Calculated properties

cubic Rh₃Hf (Pm3̄m), at p = 8 GPa | RPBE | average DOS within approximately ±0.2 eV of the Fermi level: 0.894 states/eV per atom | mean carrier speed at the Fermi energy: 4.253 10⁵ m/s